Calculated properties

[ωB97M-V/SMD//B3LYP-D4 with no outer waters] [Au(C3H4N2)(H2O)]+ in water, linear, singlet, ligand bound by 1 ring N, protonated at ring N; ligand, in any protonation state: imidazole: intrinsic atomic orbital charge on Au = 0.53 e, intrinsic atomic orbital charge on the imidazole ligand = 0.29 e, intrinsic atomic orbital charge on the water ligand = 0.18 e, intrinsic atomic orbital charge on the most positive H = 0.453 e
[ωB97M-V/SMD//B3LYP-D4 with no outer waters] [Au(H2O)2]+ in water, singlet with a linear ligand arrangement: intrinsic atomic orbital charge on Au = 0.61 e, mean intrinsic atomic orbital charge per water ligand = 0.20 e, intrinsic atomic orbital charge on the most positive H = 0.456 e
[ωB97M-V/SMD//B3LYP-D4 with no outer waters] [Au(OH)4]− in water, SP-4 geometry, singlet spin state: intrinsic atomic orbital charge on Au = 1.44 e, mean intrinsic atomic orbital charge per hydroxide ligand = -0.61 e, intrinsic atomic orbital charge on the most positive H = 0.387 e
[ωB97M-V/SMD//B3LYP-D4 with no outer waters] [Au(NH3)2]+ in water, singlet with a linear ligand arrangement: intrinsic atomic orbital charge on Au = 0.47 e, mean intrinsic atomic orbital charge per ammonia ligand = 0.27 e, intrinsic atomic orbital charge on the most positive H = 0.355 e
[ωB97M-V/SMD//B3LYP-D4 with no outer waters] [Au(C3H4N2)(OH)] in aqueous solution, linear, singlet, ligand bound by 1 ring N, protonated at ring N; ligand, in any protonation state: imidazole: intrinsic atomic orbital charge on Au = 0.46 e, intrinsic atomic orbital charge on the imidazole ligand = 0.24 e, intrinsic atomic orbital charge on the hydroxide ligand = -0.71 e, intrinsic atomic orbital charge on the most positive H = 0.379 e
[ωB97M-V/SMD//B3LYP-D4 with no outer waters] aqueous [Au(C2H9N2)(OH)]⁺, linear, singlet, ligand bound by 1 amine N, protonated at amine N; ligand, in any protonation state: ethylenediamine: intrinsic atomic orbital charge on Au = 0.46 e, intrinsic atomic orbital charge on the ethylenediamine ligand = 1.23 e, intrinsic atomic orbital charge on the hydroxide ligand = -0.69 e, intrinsic atomic orbital charge on the most positive H = 0.395 e
[ωB97M-V/SMD//B3LYP-D4 with no outer waters] [AuBr4]− in water, SP-4 geometry, singlet spin state: intrinsic atomic orbital charge on Au = 0.94 e, mean intrinsic atomic orbital charge per Br ligand = -0.48 e
[ωB97M-V/SMD//B3LYP-D4 with no outer waters] [Au(NH3)3(OH)]²⁺ complex in water, SP-4 geometry, singlet spin state: intrinsic atomic orbital charge on Au = 1.41 e, mean intrinsic atomic orbital charge per ammonia ligand = 0.37 e, intrinsic atomic orbital charge on the hydroxide ligand = -0.51 e, intrinsic atomic orbital charge on the most positive H = 0.403 e
[ωB97M-V/SMD//B3LYP-D4 with no outer waters] [AuI3]²⁻ in aqueous solution, trigonal planar, singlet: intrinsic atomic orbital charge on Au = 0.31 e, mean intrinsic atomic orbital charge per I ligand = -0.77 e
[ωB97M-V/SMD//B3LYP-D4 with no outer waters] [Au(C6H5N3)(H2O)]+ in water, linear, singlet, ligand bound by 1 ring N, protonated at ring N; ligand, in any protonation state: benzotriazole: intrinsic atomic orbital charge on Au = 0.56 e, intrinsic atomic orbital charge on the benzotriazole ligand = 0.26 e, intrinsic atomic orbital charge on the water ligand = 0.18 e, intrinsic atomic orbital charge on the most positive H = 0.455 e
[ωB97M-V/SMD//B3LYP-D4 with no outer waters] aqueous [AuCl3(H2O)], square planar, singlet: intrinsic atomic orbital charge on Au = 1.20 e, mean intrinsic atomic orbital charge per Cl ligand = -0.47 e, intrinsic atomic orbital charge on the water ligand = 0.22 e, intrinsic atomic orbital charge on the most positive H = 0.458 e